Simulation summary

compound, symmetry, case, theory, remark, result
2H-aluminium nitride, -, "Al_{N} defect, ground-state configuration in each charge state", hybrid DFT (HSE06), not checked against measurements, "formation energy relative to the unstrained crystal at -1.5% hydrostatic volume strain, charge +1, Fermi energy at the valence band edge 360 meV; formation energy relative to the unstrained crystal at +1.5% hydrostatic volume strain, charge +1, Fermi energy at the valence band edge -355 meV; E_form(ε_biax = -2%) − E_form(ε_biax = 0), (001) plane, q = +1, E_F = E_V 514 meV; E_form(ε_biax = +2%) − E_form(ε_biax = 0), (001) plane, q = +1, E_F = E_V -553 meV; formation enthalpy change of the defect in charge state +1 with uniaxial loading along [100] to -1% strain, preferred orientation, Fermi energy at the valence-band edge 87 meV; formation enthalpy change of the defect in charge state +1 with uniaxial loading along [100] to +1% strain, preferred orientation, Fermi energy at the valence-band edge -97 meV"
wurtzite GaN, P63mc, "F on N's site next to F on N's site, in its lowest form at each charge", hybrid DFT (HSE06), not checked against measurements, "formation energy relative to the unstrained crystal at -1.5% hydrostatic volume strain, charge +2, Fermi energy at the valence band edge 212 meV; formation energy relative to the unstrained crystal at +1.5% hydrostatic volume strain, charge +2, Fermi energy at the valence band edge -218 meV; E_form(ε_biax = -2%) − E_form(ε_biax = 0), (001) plane, q = +2, E_F = E_V 540 meV; E_form(ε_biax = +2%) − E_form(ε_biax = 0), (001) plane, q = +2, E_F = E_V -379 meV; formation enthalpy change of the defect in charge state +2 with uniaxial loading along [100] to -1% strain, preferred orientation, Fermi energy at the valence-band edge 128 meV; formation enthalpy change of the defect in charge state +2 with uniaxial loading along [100] to +1% strain, preferred orientation, Fermi energy at the valence-band edge -120 meV"
C, Fd-3m, "Tc on C's site, in its lowest form at each charge", hybrid DFT (HSE06), -, "formation energy relative to the unstrained crystal at -1.5% hydrostatic volume strain, charge +1, Fermi energy at the valence band edge 583 meV; formation energy relative to the unstrained crystal at +1.5% hydrostatic volume strain, charge +1, Fermi energy at the valence band edge -568 meV; change in defect formation energy at -2% biaxial strain in the (001) plane, most favorable orientation, charge state +1, Fermi level at the VBM 1492 meV; change in defect formation energy at +2% biaxial strain in the (001) plane, most favorable orientation, charge state +1, Fermi level at the VBM -1092 meV; formation enthalpy change of the defect in charge state +1 with uniaxial loading along [110] to -1% strain, preferred orientation, Fermi energy at the valence-band edge 380 meV; formation enthalpy change of the defect in charge state +1 with uniaxial loading along [110] to +1% strain, preferred orientation, Fermi energy at the valence-band edge -275 meV"
rock-salt zirconium(III) nitride, "Fm3̄m, cubic", Mo_{Zr} defect, DFT-PBEsol, not checked against measurements, hydrostatic strain-induced shift in formation energy at ΔV/V = -1.5% -103 meV; hydrostatic strain-induced shift in formation energy at ΔV/V = +1.5% 99 meV; E_f(ε) − E_f(0) for biaxial strain ε = -2% in the (001) plane -238 meV; E_f(ε) − E_f(0) for biaxial strain ε = +2% in the (001) plane 202 meV; ΔE_f at -1% strain under uniaxial stress along [100] -48 meV; ΔE_f at +1% strain under uniaxial stress along [100] 43 meV
ordered Hf₀.₅Zr₀.₅O₂, "Pc, monoclinic", "C_{O}-Si_{Hf} associate, ordered alloy, ground-state structure in each charge state", hybrid DFT (HSE06), not checked against measurements, "formation energy relative to the unstrained crystal at -1.5% hydrostatic volume strain, charge +2, Fermi energy at the valence band edge -50 meV; formation energy relative to the unstrained crystal at +1.5% hydrostatic volume strain, charge +2, Fermi energy at the valence band edge 15 meV; E_form(ε_biax = -2%) − E_form(ε_biax = 0), (001) plane, q = +2, E_F = E_V -340 meV; change in defect formation energy at -1% strain under uniaxial stress along [100], charge state +2, Fermi level at the VBM 9 meV; change in defect formation energy at +1% strain under uniaxial stress along [100], charge state +2, Fermi level at the VBM -28 meV"
monoclinic HfO2, P21/c, "B on Hf's site, in its lowest form at each charge", hybrid DFT (HSE06), not checked against measurements, "formation energy relative to the unstrained crystal at -1.5% hydrostatic volume strain, charge -1, Fermi energy at the valence band edge 55 meV; formation energy relative to the unstrained crystal at +1.5% hydrostatic volume strain, charge -1, Fermi energy at the valence band edge -33 meV; E_form(ε_biax = -2%) − E_form(ε_biax = 0), (001) plane, q = -1, E_F = E_V 22 meV; E_form(ε_biax = +2%) − E_form(ε_biax = 0), (001) plane, q = -1, E_F = E_V -99 meV; change in defect formation energy at -1% strain under uniaxial stress along [100], charge state -1, Fermi level at the VBM 89 meV; change in defect formation energy at +1% strain under uniaxial stress along [100], charge state -1, Fermi level at the VBM -90 meV"
zinc-blende GaAs, F-43m, "Cu on Ga's site, in its lowest form at each charge", hybrid DFT (HSE06), -, "formation energy relative to the unstrained crystal at -1.5% hydrostatic volume strain, charge -1, Fermi energy at the valence band edge -32 meV; formation energy relative to the unstrained crystal at +1.5% hydrostatic volume strain, charge -1, Fermi energy at the valence band edge 29 meV; change in defect formation energy at -2% biaxial strain in the (001) plane, most favorable orientation, charge state -1, Fermi level at the VBM -206 meV; change in defect formation energy at +2% biaxial strain in the (001) plane, most favorable orientation, charge state -1, Fermi level at the VBM -211 meV; formation enthalpy change of the defect in charge state -1 with uniaxial loading along [110] to -1% strain, preferred orientation, Fermi energy at the valence-band edge -119 meV; formation enthalpy change of the defect in charge state -1 with uniaxial loading along [110] to +1% strain, preferred orientation, Fermi energy at the valence-band edge -52 meV"
beta-carborundum, -, "Nᵢ defect, ground-state configuration in each charge state", hybrid DFT (HSE06), not checked against measurements, "ΔE^f (q = 0, hydrostatic, ΔV/V_0 = -1.5%) 251 meV; ΔE^f (q = 0, hydrostatic, ΔV/V_0 = +1.5%) -243 meV; change in defect formation energy at -2% biaxial strain in the (001) plane, most favorable orientation, charge state 0 35 meV; change in defect formation energy at +2% biaxial strain in the (001) plane, most favorable orientation, charge state 0 -637 meV; formation enthalpy change of the defect in charge state 0 with uniaxial loading along [110] to -1% strain, preferred orientation -5 meV; formation enthalpy change of the defect in charge state 0 with uniaxial loading along [110] to +1% strain, preferred orientation -170 meV"
cubic scandium sesquioxide, -, "F_{O} defect, ground-state configuration in each charge state", hybrid DFT (HSE06), not checked against measurements, "formation energy relative to the unstrained crystal at -1.5% hydrostatic volume strain, charge +1, Fermi energy at the valence band edge 22 meV; formation energy relative to the unstrained crystal at +1.5% hydrostatic volume strain, charge +1, Fermi energy at the valence band edge -23 meV; change in defect formation energy at -2% biaxial strain in the (001) plane, most favorable orientation, charge state +1, Fermi level at the VBM 77 meV; change in defect formation energy at +2% biaxial strain in the (001) plane, most favorable orientation, charge state +1, Fermi level at the VBM 43 meV; formation enthalpy change of the defect in charge state +1 with uniaxial loading along [110] to -1% strain, preferred orientation, Fermi energy at the valence-band edge 10 meV; formation enthalpy change of the defect in charge state +1 with uniaxial loading along [110] to +1% strain, preferred orientation, Fermi energy at the valence-band edge 5 meV"
elemental silicon-I, -, "Ruᵢ defect, ground-state configuration in each charge state", hybrid DFT (HSE06), the spin is unsure, "formation energy relative to the unstrained crystal at -1.5% hydrostatic volume strain, charge +1, Fermi energy at the valence band edge 25 meV; formation energy relative to the unstrained crystal at +1.5% hydrostatic volume strain, charge +1, Fermi energy at the valence band edge -22 meV; change in defect formation energy at -2% biaxial strain in the (001) plane, most favorable orientation, charge state +1, Fermi level at the VBM 46 meV; change in defect formation energy at +2% biaxial strain in the (001) plane, most favorable orientation, charge state +1, Fermi level at the VBM 66 meV; formation enthalpy change of the defect in charge state +1 with uniaxial loading along [110] to -1% strain, preferred orientation, Fermi energy at the valence-band edge 62 meV; formation enthalpy change of the defect in charge state +1 with uniaxial loading along [110] to +1% strain, preferred orientation, Fermi energy at the valence-band edge 16 meV"
CuAu-I ordered In₀.₅Ga₀.₅As, "P4̄m2, tetragonal", "Ru_{Ga} defect, ordered alloy, ground-state structure in each charge state", hybrid DFT (HSE06), not checked against measurements, "ΔE^f (q = 0, hydrostatic, ΔV/V_0 = -1.5%) -30 meV; strain-induced shift in formation energy under -2% in-plane biaxial strain on (001), charge state q = 0 25 meV; strain-induced shift in formation energy for the lowest-energy defect orientation, uniaxial stress along tetragonal [100], -1% strain, q = 0 -28 meV; strain-induced shift in formation energy for the lowest-energy defect orientation, uniaxial stress along tetragonal [100], +1% strain, q = 0 -37 meV"
indium gallium zinc oxide (InGaZnO₄), "P2/m, monoclinic", "N_{O}-Fᵢ associate, cation-ordered phase, lowest-total-energy configuration at each defect charge", hybrid DFT (HSE06), the pair may not be bound; the supercell may bias an open shell's anisotropy; not checked against measurements, "formation energy relative to the unstrained crystal at -1.5% hydrostatic volume strain, charge -1, Fermi energy at the valence band edge 137 meV; formation energy relative to the unstrained crystal at +1.5% hydrostatic volume strain, charge -1, Fermi energy at the valence band edge -140 meV; E_form(ε_biax = -2%) − E_form(ε_biax = 0), (001) plane, q = -1, E_F = E_V 372 meV; E_form(ε_biax = +2%) − E_form(ε_biax = 0), (001) plane, q = -1, E_F = E_V -370 meV; change in defect formation energy at -1% strain under uniaxial stress along [100], charge state -1, Fermi level at the VBM 38 meV; change in defect formation energy at +1% strain under uniaxial stress along [100], charge state -1, Fermi level at the VBM -34 meV"
ferrite (elemental iron), -, Sb_{Fe} defect, RPBE, this method missed its lab check, hydrostatic strain-induced shift in formation energy at ΔV/V = -1.5% 187 meV; hydrostatic strain-induced shift in formation energy at ΔV/V = +1.5% -190 meV; E_f(ε) − E_f(0) for biaxial strain ε = -2% in the (110) plane 308 meV; E_f(ε) − E_f(0) for biaxial strain ε = +2% in the (110) plane -262 meV; ΔE_f at -1% strain under uniaxial stress along [100] 38 meV; ΔE_f at +1% strain under uniaxial stress along [100] -38 meV
alpha-quartz germanium(IV) oxide, "P3₁21, trigonal", "V_{O} defect, ground-state configuration in each charge state", hybrid DFT (HSE06), not checked against measurements, "ΔE^f (q = 0, hydrostatic, ΔV/V_0 = -1.5%) -36 meV; ΔE^f (q = 0, hydrostatic, ΔV/V_0 = +1.5%) 35 meV; strain-induced shift in formation energy under -2% in-plane biaxial strain on (001), charge state q = 0 -52 meV; strain-induced shift in formation energy under +2% in-plane biaxial strain on (001), charge state q = 0 49 meV; formation enthalpy change of the defect in charge state 0 with uniaxial loading along [100] to -1% strain, preferred orientation -20 meV; formation enthalpy change of the defect in charge state 0 with uniaxial loading along [100] to +1% strain, preferred orientation 2 meV"
monoclinic zirconium(IV) oxide, -, "Sn_{Zr} defect, ground-state configuration in each charge state", hybrid DFT (HSE06), the supercell may bias an open shell's anisotropy; not checked against measurements, "formation energy relative to the unstrained crystal at -1.5% hydrostatic volume strain, charge +1, Fermi energy at the valence band edge 13 meV; formation energy relative to the unstrained crystal at +1.5% hydrostatic volume strain, charge +1, Fermi energy at the valence band edge -30 meV; E_form(ε_biax = -2%) − E_form(ε_biax = 0), (001) plane, q = +1, E_F = E_V -121 meV; E_form(ε_biax = +2%) − E_form(ε_biax = 0), (001) plane, q = +1, E_F = E_V 20 meV; change in defect formation energy at -1% strain under uniaxial stress along [100], charge state +1, Fermi level at the VBM -8 meV; change in defect formation energy at +1% strain under uniaxial stress along [100], charge state +1, Fermi level at the VBM 3 meV"
osbornite (titanium(III) nitride), -, B_{N} defect, DFT-PBEsol, not checked against measurements, hydrostatic strain-induced shift in formation energy at ΔV/V = -1.5% 86 meV; hydrostatic strain-induced shift in formation energy at ΔV/V = +1.5% -85 meV; E_f(ε) − E_f(0) for biaxial strain ε = -2% in the (001) plane 192 meV; E_f(ε) − E_f(0) for biaxial strain ε = +2% in the (001) plane -171 meV; ΔE_f at -1% strain under uniaxial stress along [100] 40 meV; ΔE_f at +1% strain under uniaxial stress along [100] -36 meV